r2SCAN+U predicts that CoFeCm2O6 (space group P2_1/c) has a net moment of 9 μB per formula unit and a magnetisation of 0.93 T.
r2SCAN+U predicts that Sr3Co2CmO8 (space group Cm) has a net moment of 10 μB per formula unit, a magnetisation of 0.65 T and a spin polarisation at Fermi level of 100 %.
r2SCAN+rVV10 predicts that CmI2Cl (space group C2/m) has a net moment of 0.00 μB per formula unit.
DFT (r2SCAN) predicts that Ce2CmO6 (space group P-3m1) has a net moment of 6 μB per formula unit, a magnetisation of 0.58 T and a spin polarisation at Fermi level of 100 %.
r2SCAN+rVV10 predicts that Cm2PoS2 (space group P-3m1) has a net moment of 0.00 μB per formula unit.
DFT (r2SCAN) predicts that Cu6MnCm4S10 (space group P-1) has a net moment of 0.00 μB per formula unit.
DFT (r2SCAN) predicts that CmCr2B6 (space group Immm) has a net moment of 5.69 μB per formula unit, a magnetisation of 0.80 T and a spin polarisation at Fermi level of 13 %.
r2SCAN+U gives BaCuCm2O5 (space group P4/mbm) a net moment of 0.00 μB per formula unit.
DFT (r2SCAN) predicts that ZnCm2Po2O6(SO4)2 (space group P-1) has a net moment of 0.00 μB per formula unit.
r2SCAN+U gives La3Cr2CmV2O12 (space group Pmm2) a net moment of 0.00 μB per formula unit.
DFT (r2SCAN) predicts that CmSiS3 (space group P2_1/c) has a net moment of 7 μB per formula unit and a magnetisation of 0.74 T.
DFT (r2SCAN) gives Ca2CmTaO6 (space group Pc) a net moment of 7 μB per formula unit and a magnetisation of 0.61 T.
DFT (r2SCAN) predicts that Cm2PN4 (space group Pnma) has a net moment of 13 μB per formula unit, a magnetisation of 1.69 T and a spin polarisation at Fermi level of 100 %.
DFT (r2SCAN) gives Pb4CmF11 (space group R3m) a net moment of 7 μB per formula unit and a magnetisation of 0.32 T.
DFT (r2SCAN) gives NaCmF4 (space group P3) a net moment of 2.33 μB per formula unit and a magnetisation of 0.35 T.
r2SCAN+U gives Ba2Cu2CmNbO8 (space group P4/mmm) a net moment of 0.00 μB per formula unit.
DFT (r2SCAN) predicts that Pa2CmO6 (space group P-3m1) has a net moment of 1 μB per formula unit, a magnetisation of 0.095 T and a spin polarisation at Fermi level of 100 %.
r2SCAN+rVV10 gives FrZnCmS3 (space group Cmcm) a net moment of 0.00 μB per formula unit.
DFT (r2SCAN) gives Gd3Cu2CmO8 (space group P4mm) a net moment of 0.00 μB per formula unit.